Computed values

| Crystal | Case | Method | Remark | Shortest bond length Hf-N [Å] | Longest bond length Hf-N [Å] | Shortest bond length Hf-O (to the surface) [Å] | Longest bond length Hf-O (to the surface) [Å] | Height above the adsorbate-free surface's top heavy atom [Å] |
|---|---|---|---|---|---|---|---|---|
| α-cristobalite SiO2(101) with 4.9 single silanols per nm² | Hf atom (in C12H30HfN3; bonded to 3 N, and to 2 O of the surface) of the adsorbed product of the step O-H* + Hf(NEt2)4 → O-Hf(NEt2)3* + HNEt2, coverage 0.61 per nm² | r2SCAN+rVV10 | the product may have lower forms | 2.02 | 2.12 | 1.99 | 2.52 | 1.4 |